When trigonal Ti6Al2O [P-3m1] (at 9 GPa) is calculated with DFT (PBEsol), the V/N is 13.8 Å³/atom.

We ran DFT (r2SCAN) on an ultrathin sheet of GaB3N2P2 (remark: doubtful) and found that its ionization energy is 5.31 eV.